Simulation summary

formula; space group; system; functional; remark; result
Ti16Os16Ir16Ga15Ge; Cm, no. 8; -; r2SCAN; the magnetic order is undecided; "maximum atomic magnetic moment μ_max 0.23 μB; spontaneous magnetization 0.01 T; magnitude of the spin polarisation P at the Fermi energy 52 %"
HoCo2Si2; I4/mmm, no. 139; -; r2SCAN; -; E_f -0.77 eV atom⁻¹
TaReO6; P2_1, no. 4; -; HSE06; -; calculated minimum direct band gap 2.32 eV
Si4N5; C2/m, no. 12; -; HSE06; -; calculated minimum direct band gap 4.31 eV
Ta2B2Bi; Pmmn; -; r2SCAN; -; "density 12.69 g/cm3; signed distance to the hull of all other phases (positive above) 220 meV per atom; E_coh 6.60 eV atom⁻¹; density of states at the Fermi level 0.36 per eV per atom"
Ba3InN; Pm-3m, no. 221; -; r2SCAN; -; "modulus of rigidity 13 GPa; Young's modulus 34 GPa"
Cs2Pb2Se3; P2_13, no. 198; -; r2SCAN+rVV10; -; V/N 36.4 A^3/atom
Y4PoTe5; Fdd2, no. 43; -; r2SCAN+rVV10; -; "modulus of rigidity 23 GPa; Young's modulus 56 GPa"
Ra2Ba2O(O2)3; C2/m, no. 12; -; r2SCAN+rVV10; -; bulk modulus K 75 GPa
K4Na4Tl3InAl4F24; P-42m, no. 111; -; r2SCAN+rVV10; -; "density 4.75 g/cm3; signed distance to the hull of all other phases (positive above) 7 meV per atom"
Ca3Mg2Ge2WO12; I41/acd; -; r2SCAN; -; E_f -2.71 eV atom⁻¹
Be4PaN4; I4_1/amd, no. 141; -; r2SCAN; -; E_f -1.19 eV atom⁻¹
Co6Ta2Mo2O17; R32, no. 155; -; r2SCAN+U+rVV10; -; E_exf 26.9 meV/Å²
U2ZrN3; P-3m1; -; r2SCAN; -; "maximum atomic magnetic moment μ_max 1.56 μB; spontaneous magnetization 0.00 T; magnitude of the spin polarisation P at the Fermi energy 0.00 %; energy by which FM order is favored over the best competing order -29 meV per magnetic atom"
Lu2Re3Al(0001); P6_3/mmc, no. 194; -; r2SCAN; -; electron work function 3.42 eV
SrCaZnBi2; Cmc2_1, no. 36; -; r2SCAN+rVV10; -; V/N 30.8 A^3/atom
Li2Mg10N3F13; I4/mmm, no. 139; -; r2SCAN+rVV10; -; "density 3.12 g/cm3; signed distance to the hull of all other phases (positive above) 74 meV per atom; E_coh 4.63 eV atom⁻¹"
CsIr2Sb2; I4/mmm, no. 139; -; r2SCAN+rVV10; -; E_f -0.37 eV atom⁻¹
Cd4Al6O13; R-3, no. 148; -; the study of doping limits (r2SCAN, against HSE06's band edges); -; "n-type doping limit below the conduction band minimum 0.38 eV; E_pin(p-type) − E_VBM 1.53 eV"
Li2Sr2Sn2Te5; P-3m1, no. 164; -; r2SCAN+rVV10; -; magnetic moment 0.00 μ_B/atom
Mo3N3H; P-3m1, no. 164; -; r2SCAN; -; "modulus of rigidity 132 GPa; Young's modulus 348 GPa"
BaSi3O7; P2_1, no. 4; interstitial H atom (H_{i}); r2SCAN, against HSE06's band edges; -; "donor energy level below the bottom of the conduction band 2.09 eV; acceptor transition level relative to the valence band maximum 4.63 eV; depth of the defect's deepest level from the nearer band edge 2.09 eV; H⁺ interstitial formation energy at the top of the valence band (chemical potential from H2 gas) -2.71 eV"
Rb3Cr7O12; C2/m; (001) surface; r2SCAN; -; adsorption energy of intact H2 (r²SCAN) -0.14 eV
Zr6Al4N3; Cmcm; -; LDA; -; bulk modulus K 162 GPa
CsNiV3O9; P-6c2, no. 188; -; HSE06; -; calculated minimum direct band gap 3.93 eV
AgFeMo2O8(001); C2/c, no. 15; on: cation; r2SCAN+U; -; "adsorption energy E_ads of H2O on a surface metal or metalloid cation -0.93 eV; adsorption energy E_ads of NH3 on a surface metal or metalloid cation -1.29 eV; ΔΔE_ads(H2O − NH3) at a metal/metalloid ion site 0.36 eV"
Ni2In2Al; P-3m1; (11-20) surface, no spin; PBEsol; -; γ_surf 1.37 J/m^2
BaYGaTaN3; P2_1/m, no. 11; -; r2SCAN; -; "surface energy of the most stable facet and termination 0.43 J/m^2; electron work function for the energetically most favorable surface orientation and termination 0.86 eV"
Ni2ZnGe3; R-3m; (0001) surface; RPBE; on (0001), next to Ni; "RPBE activation energy for H2 dissociation from the gas phase 0.96 eV; RPBE energy of the H2 dissociation transition state relative to the gas-phase molecule and clean surface 0.96 eV"
BiAsO4; P2_1/c, no. 14; -; HSE06; -; "calculated minimum direct band gap 4.95 eV; calculated fundamental gap including spin–orbit effects 4.31 eV"
Li6MgTe4; R-3m, no. 166; -; r2SCAN+rVV10; -; "density 3.77 g/cm3; signed distance to the hull of all other phases (positive above) 22 meV per atom; E_coh 3.09 eV atom⁻¹"
BiTh3N3; C2/m, no. 12; -; HSE06; -; calculated minimum direct band gap 1.20 eV